DFT results

| formula | system | theory | remark | result |
|---|---|---|---|---|
| the reaction hfac* + HI* → Hhfac* + I* on Rh(111) | Hhfac: hexafluoroacetylacetone (enol), hfac: hexafluoroacetylacetonate | harmonic transition-state theory on rev-vdW-DF2 | this method missed its lab check on barriers; a lower minimum lies just before the saddle | log10 of the forward rate constant in s⁻¹ (200 °C, per site at unit coverages) 13.0; log10 of the forward rate constant in s⁻¹ (300 °C, per site at unit coverages) 12.8; log10 of the forward rate constant in s⁻¹ (400 °C, per site at unit coverages) 12.6 |
| Cu(CH<sub>3</sub>C(CH<sub>2</sub>)CH<sub>3</sub>)* → Cu* + CH<sub>3</sub>C(CH<sub>2</sub>)CH<sub>3</sub>* on θ-CuAl<sub>2</sub>(001) (Al termination) | - | harmonic transition-state theory on optB88-vdW//rev-vdW-DF2 | the same calculation in rev-vdW-DF2 missed its lab check on barriers; the saddle has no imaginary mode on a rigid slab; the saddle is mainly another motion than the bond's breaking | log10 of the forward rate constant in s⁻¹ (200 °C) 3.9; log10 of the forward rate constant in s⁻¹ (300 °C) 5.3; log10 of the forward rate constant in s⁻¹ (400 °C) 6.3 |
| *CH2CNCH → *CH2CNC + *H over Ir(111) | - | harmonic transition-state theory on optB88-vdW//rev-vdW-DF2 | the same calculation in rev-vdW-DF2 missed its lab check on barriers | log10 of the forward rate constant in s⁻¹ (200 °C) 5.4; log10 of the forward rate constant in s⁻¹ (300 °C) 6.7; log10 of the forward rate constant in s⁻¹ (400 °C) 7.6; log10 of the backward rate constant in s⁻¹ (300 °C, per site at unit coverages) 8.3 |
| elementary step *RuO(Me-amd) → *Ru(Me-amd) + *O over Ru(0001) | Me-amd: N,N'-dimethylacetamidinate | harmonic transition-state theory on rev-vdW-DF2 | this method missed its lab check on barriers | log10 of the forward rate constant in s⁻¹ (200 °C) 7.4; log10 of the forward rate constant in s⁻¹ (300 °C) 8.3; log10 of the forward rate constant in s⁻¹ (400 °C) 9.0; log10 of the backward rate constant in s⁻¹ (300 °C, per site at unit coverages) 6.6 |
| the reaction MoO2I2* → MoO2I* + I* on Mo(321) | - | harmonic transition-state theory on optB88-vdW//rev-vdW-DF2 | the same calculation in rev-vdW-DF2 missed its lab check on barriers; it probably has a faster way to split | log10 of the forward rate constant in s⁻¹ (200 °C) 10.6; log10 of the forward rate constant in s⁻¹ (300 °C) 11.0; log10 of the forward rate constant in s⁻¹ (400 °C) 11.3; log10 of the backward rate constant in s⁻¹ (300 °C, per site at unit coverages) 9.4; log10 of the reaction probability per collision from the gas (300 °C) 0.0 |
| the reaction SiH2CH3* → CH3* + SiH2* on Si-terminated C54-TiSi2(111) | - | harmonic transition-state theory on rev-vdW-DF2 | this method missed its lab check on barriers | log10 of the forward rate constant in s⁻¹ (200 °C) 3.9; log10 of the forward rate constant in s⁻¹ (300 °C) 5.5; log10 of the forward rate constant in s⁻¹ (400 °C) 6.6; log10 of the backward rate constant in s⁻¹ (300 °C, per site at unit coverages) 7.5 |
| MoO<sub>2</sub>* → MoO* + O* on the Si-terminated tetragonal MoSi<sub>2</sub>(112) surface | - | harmonic transition-state theory on optB88-vdW//rev-vdW-DF2 | the same calculation in rev-vdW-DF2 missed its lab check on barriers; a much lower path may exist | log10 of the forward rate constant in s⁻¹ (200 °C) 0.2; log10 of the forward rate constant in s⁻¹ (300 °C) 2.4; log10 of the forward rate constant in s⁻¹ (400 °C) 3.9; log10 of the backward rate constant in s⁻¹ (300 °C, per site at unit coverages) 5.1 |
| Ni(PF<sub>3</sub>)<sub>3</sub>* dissociation to Ni(PF<sub>3</sub>)<sub>2</sub>* + PF<sub>3</sub>* on NiSi<sub>2</sub>(111)-Si | - | harmonic transition-state theory on r2SCAN+rVV10//rev-vdW-DF2 | the same calculation in rev-vdW-DF2 missed its lab check on barriers; the saddle has no imaginary mode on a rigid slab | log10 of the forward rate constant in s⁻¹ (200 °C) 11.2; log10 of the forward rate constant in s⁻¹ (300 °C) 11.4; log10 of the forward rate constant in s⁻¹ (400 °C) 11.6; log10 of the backward rate constant in s⁻¹ (300 °C, per site at unit coverages) 11.7 |